Crystal & Symmetry & Case & Functional & Remark & ¹³⁹La Fermi contact hyperfine coupling [MHz] & Anisotropic ¹³⁹La hyperfine coupling constant b (A∥ = a + 2b) [MHz] \\
\hline
ordered Hf$_{0.5}$Zr$_{0.5}$O$_{2}$ & Pc & Al dopant on a Zr site next to a La dopant on a Hf site, polar orthorhombic phase, Hf and Zr in alternate (001) planes, charge -1, spin 1/2, about C1 symmetry, nucleus: La with 8 O at 2.32 to 2.77 Å, part of the defect, 2.49 Å from the atom with the most spin & hybrid DFT (HSE06) & this charge is never the stable one; the isotropic part lacks core polarization & 43.4 & 18.3 \\
hexagonal La$_{2}$O$_{3}$ & - & F dopant on an O site next to an O vacancy, charge -1, spin 1, on the O site with 6 La at a mean 2.73 Å and the O site with 4 La at a mean 2.39 Å, about Cs symmetry, nucleus: La with 6 O at 2.31 to 2.75 Å and 1 F at 2.93 Å, 3.71 Å from the atom with the most spin & DD-PBE0 on HSE06 geometries & hardly checked against measurements for such a metal; the orbital term is left out, and may be large; the isotropic part lacks core polarization & 93.4 & 10.4 \\
tetragonal ZrSiO$_{4}$ & I4$_{1}$/amd & La dopant on a Zr site, charge 0, spin 1/2, about C1 symmetry, nucleus: La with 8 O at 2.32 to 2.48 Å, part of the defect, 4.87 Å from the atom with the most spin & DD-PBE0 on HSE06 geometries & the defect's images may have set the spin's place; the isotropic part lacks core polarization & 11.9 & 7.10 \\
HfSiO4 & I41/amd & La on Hf's site next to a vacancy of O, charge -2, spin 1/2, about Cs symmetry, nucleus: La with 7 O at 2.32 to 2.62 Å, part of the defect, 3.41 Å from the atom with the most spin & PBEsol on HSE06 geometries & hardly checked against measurements for such a metal; the isotropic part lacks core polarization & -14.7 & -13.1 \\